DFT results

formula & system & theory & remark & standard free energy change ΔG° at 25 °C [kJ mol⁻¹] \\
\hline
aqueous conversion of [Y(C2H4O7P2)(H2O)4]⁻ (capped trigonal prismatic, singlet, ligand bound by 3 phosphoryl O, protonated at alcohol O) to [Y(C2H5O7P2)(OH)(H2O)6]⁻ (dodecahedral, singlet, ligand bound by 1 phosphoryl O, protonated at alcohol O and phosphoryl O) & balanced by liquid water; ligand, in any protonation state: 1-hydroxyethane-1,1-diphosphonate & PBE0-D3(BJ)/SMD//B3LYP-D4 with no outer waters & not checked against measurements & 40.7 \\